Computed values

Crystal	System	Method	Remark	Huang–Rhys factor on the q = 0 potential energy surface, starting from the q = +1 structure
baddeleyite-type HfO₂	C_{O}–Sn_{Hf}, 3-fold Hf-coordinated O site, mean distance 2.08 Å, total magnetic moment 1 μB for q = +1 and 2 μB for q = 0	r²SCAN	one charge is never the lowest (negative U); the spin is unsure; one vibration describes it poorly; from an extrapolated curve; such values missed their lab check	110